Calculated properties

| Compound | Case | Functional | Remark | Result |
|---|---|---|---|---|
| H at an interstitial site in amorphous In-Zn oxide (In:Zn = 5:1 at. ratio) | simulation cell of 174 atoms, sample ID 1 | DFT-r2SCAN | a learned potential made the glass; the activation energy is too high, to judge by measurements | long-range migration barrier from the lowest-energy site, charge state +1 1.16 eV |
| oxygen vacancy in amorphous indium–gallium–zinc oxide (In:Ga:Zn atomic ratio 5:1:6) | simulation cell of 162 atoms, sample ID 2 | HISS | a learned potential made the glass; not checked against measurements; corrected for the glass's own relaxation | long-range migration barrier from the lowest-energy site, charge state +2 1.66 eV |
| interstitial H in amorphous InGaZnO4 (cooled at 3 K/ps) | mean over samples | DFT-HSE06 | a learned potential made the glass; the activation energy is too high, to judge by measurements | long-range migration barrier from the lowest-energy site, charge state +1 1.31 eV |
| H at an interstitial site in amorphous In-Ga-Zn oxide (In:Ga:Zn = 2:3:1 at. ratio) | simulation cell of 174 atoms, sample ID 2 | DFT-r2SCAN | a learned potential made the glass; the activation energy is too high, to judge by measurements | long-range migration barrier from the lowest-energy site, charge state +1 1.65 eV |
| interstitial H in amorphous Ga-Zn oxide (Ga:Zn = 1:2) | 156-atom sample no. 1 | DFT-r2SCAN | a learned potential made the glass; the activation energy is too high, to judge by measurements | long-range migration barrier from the lowest-energy site, charge state +1 1.20 eV |
| oxygen vacancy in amorphous indium–gallium–zinc oxide (In:Ga:Zn atomic ratio 3:1:1) | simulation cell of 168 atoms, sample ID 2 | DFT-HSE06 | a learned potential made the glass; not checked against measurements | long-range migration barrier from the lowest-energy site, charge state +2 1.73 eV |
| H at an interstitial site in amorphous In-Ga oxide (In:Ga = 1:1 at. ratio) | simulation cell of 180 atoms, sample ID 3 | HISS | a learned potential made the glass; the activation energy is too high, to judge by measurements; the highest saddle's energy is only estimated | long-range migration barrier from the lowest-energy site, charge state +1 1.48 eV |
| oxygen vacancy in amorphous indium–gallium–zinc oxide (In:Ga:Zn atomic ratio 1:3:2) | simulation cell of 168 atoms, sample ID 7 | DFT-HSE06 | a learned potential made the glass; not checked against measurements | long-range migration barrier from the lowest-energy site, charge state +2 1.37 eV |
| H at an interstitial site in amorphous In-Ga-Zn oxide (In:Ga:Zn = 2:1:2 at. ratio) | simulation cell of 161 atoms, sample ID 2 | HISS | a learned potential made the glass; the activation energy is too high, to judge by measurements; the highest saddle's energy is only estimated | long-range migration barrier from the lowest-energy site, charge state +1 1.73 eV |
| H at an interstitial site in amorphous In-Ga-Zn oxide (In:Ga:Zn = 4:2:3 at. ratio) | simulation cell of 168 atoms, sample ID 5 | DD-PBE0 | a learned potential made the glass; the activation energy is too high, to judge by measurements | long-range migration barrier from the lowest-energy site, charge state +1 1.57 eV |
| interstitial H in amorphous In-Ga oxide (In:Ga = 1:2) | 180-atom sample no. 4 | HSE06 (relaxed in HSE06) | a learned potential made the glass; the activation energy is too high, to judge by measurements | long-range migration barrier from the lowest-energy site, charge state +1 1.57 eV |
| an O vacancy in amorphous Ga2O3 | 180-atom sample no. 1 | DFT-HSE06 | a learned potential made the glass; not checked against measurements; the highest saddle's energy is only estimated | long-range migration barrier from the lowest-energy site, charge state +2 1.97 eV |
| H at an interstitial site in amorphous In-Zn oxide (In:Zn = 1:2 at. ratio) | simulation cell of 156 atoms, sample ID 7 | DFT-HSE06 | a learned potential made the glass; the activation energy is too high, to judge by measurements; a lower path may be missing | long-range migration barrier from the lowest-energy site, charge state +1 1.30 eV |
| H at an interstitial site in amorphous In-Zn oxide (In:Zn = 1:1 at. ratio) | sample-averaged | DFT-HSE06 | a learned potential made the glass; the activation energy is too high, to judge by measurements | long-range migration barrier from the lowest-energy site, charge state +1 1.25 eV |
| H at an interstitial site in amorphous In-Ga oxide (In:Ga = 3:1 at. ratio) | simulation cell of 180 atoms, sample ID 7 | HSE06 (relaxed in HSE06) | a learned potential made the glass; the activation energy is too high, to judge by measurements | long-range migration barrier from the lowest-energy site, charge state +1 1.28 eV |
| H at an interstitial site in amorphous In-Ga-Zn oxide (In:Ga:Zn = 5:1:3 at. ratio) | simulation cell of 168 atoms, sample ID 1 | DFT-r2SCAN | a learned potential made the glass; the activation energy is too high, to judge by measurements | long-range migration barrier from the lowest-energy site, charge state +1 1.18 eV |